Calculated properties

CaThMn4Ge4 [Cmmm, no. 65]
functional: r2SCAN meta-GGA
lowest antisite pair formation energy: -0.24 eV